{"compound": "BiPdSbO6", "space_group": "P312", "system": "at 300 K", "method": "r²SCAN", "frequency ω at which the normalized cumulative κL reaches 50% [1/cm]": 66, "frequency ω at which the normalized cumulative κL reaches 90% [1/cm]": 229}
{"compound": "CaSe2", "space_group": "I4/mcm, No. 140", "method": "r²SCAN", "average on-site force constant of Ca [N/m]": 66, "average on-site force constant of Se [N/m]": 102}
{"compound": "WSeS", "space_group": "P-6m2", "method": "HSE06", "ε_inf": 10.9, "real part of the refractive index": 3.30, "refractive index anisotropy (Δn)": 1.298, "normal-incidence reflectance below the band gap": 0.286, "electronic dipole polarizability [Å³ per formula unit]": 10.6}
{"compound": "cubic Dy2O3", "system": "negative charge carriers (e⁻)", "method": "r²SCAN + SOC", "thermopower S with 1e+18 carriers/cm³ at 900 K [uV/K]": -548, "thermopower S with 1e+19 carriers/cm³ at 900 K [uV/K]": -352, "thermopower S with 1e+20 carriers/cm³ at 900 K [uV/K]": -168, "thermopower S with 1e+21 carriers/cm³ at 900 K [uV/K]": -41}